First-principles data

tetragonal hafnium telluride (Hf3Te) [I-4, no. 82], (110) surface plane, 7.9 Å thick film / r²SCAN+SOC / workfunction: 3.8 eV
cubic intermetallic YScZnIn(110) surface [F-43m, no. 216], 10.0 Å thick film / r²SCAN / workfunction: 3.9 eV
Mg8Bi [I4/mmm], (100) surface, 14.6 Å film / WC / workfunction: 2.9 eV
tetragonal CaNiCN(100) surface [P4/nmm, no. 129], 10.3 Å thick film / r²SCAN+rVV10 / workfunction: 3.0 eV
SrCaAuAg, (110) film, about 8 Å thick, with Hg for the outermost Ag / MS-PBEl / workfunction: 2.7 eV
monoclinic TaW2S4Se2 [Cm, no. 8], two-dimensional structure, 1-layer slab / LDA (remark: doubtful) / workfunction: 5.7 eV
monoclinic intermetallic Ag4In5(100) surface [C2/m, no. 12], 5.0 Å thick film / HISS / workfunction: 4.2 eV
tetragonal intermetallic Ta2AuAl(110) surface [P4mm, no. 99], 10.1 Å thick film / r²SCAN / workfunction: 4.5 eV
monoclinic titanium telluride (Ti2Te3) [C2/m, no. 12], (001) surface plane, 17.3 Å thick film / GGA-PBEsol / workfunction: 4.3 eV
Y3BiTe2 [C2/m], (100) surface, 12.3 Å film / MS-B86bl / workfunction: 3.1 eV
tetragonal intermetallic MgW4Ir5(110) surface [P4/mmm, no. 123], 7.9 Å thick film / vdW-DF2 / workfunction: 4.4 eV
hexagonal manganese germanide (MnGe) [P6/mmm, no. 191], (10-10) surface plane, 15.9 Å thick film / HSE06 / workfunction: 4.4 eV
SnZnSSe, point defect Br(Se) in a sheet, 25% Br doping / GGA-PBEsol (remark: doubtful) / workfunction: 4.8 eV
V5Mo4Rh [P4/mmm], (101) surface, 11.9 Å film / HSE12s / workfunction: 3.6 eV
hexagonal tantalum nickel germanide (Ta2Ni3Ge) [P6_3/mmc, no. 194], (10-10) surface plane, 4.2 Å thick film / HSE06 / workfunction: 4.1 eV
tetragonal intermetallic Mg5Zn4(100) surface [I4/mmm, no. 139], 13.1 Å thick film / r²SCAN+D3(BJ)-ATM / workfunction: 3.7 eV
orthorhombic intermetallic V11Mo(001) surface [Immm, no. 71], 6.3 Å thick film / LDA / workfunction: 5.2 eV
tetragonal scandium nickel aluminum nitride (ScNiAlN) [P4/nmm, no. 129], (100) surface plane, 9.9 Å thick film / r²SCAN+rVV10 / workfunction: 3.7 eV
rhombohedral intermetallic BaMgAuAg(11-20) surface [R3m, no. 160], 4.7 Å thick film / r²SCAN+SOC / workfunction: 3.1 eV
tetragonal zirconium tungsten molybdenum nitride (ZrW2MoN2) [P4mm, no. 99], (110) surface plane, 4.3 Å thick film / r²SCAN / workfunction: 3.9 eV
orthorhombic hafnium gold nitride (HfAuN) [Pmmn, no. 59], (100) surface plane, 9.2 Å thick film / HSE06 / workfunction: 3.7 eV
monoclinic intermetallic Sr2Pt2In(010) surface [C2/c, no. 15], 8.9 Å thick film / GGA-PBEsol / workfunction: 3.1 eV
tetragonal hafnium titanium vanadium nitride (HfTi2V2N5) [I4/mmm, no. 139], (110) surface plane, 6.3 Å thick film / r²SCAN+SOC / workfunction: 2.9 eV
SrMg2Rh [Cmcm], (001) surface, 8.0 Å film / HSE06 / workfunction: 3.3 eV